1. HfSSe (Pm, monoclinic), arsenic on the sulfur site (AsS) (site 1 of 4), 12.5% As: PBE+D3(BJ) theoretical gap between the highest occupied and lowest unoccupied levels 0.000 eV
2. LiNa2CuSe2 (P-6m2, hexagonal), chlorine on the selenium site (ClSe) (next to 3 Li), 12.5% Cl: DFT (PBEsol) theoretical gap between the highest occupied and lowest unoccupied levels 0.000 eV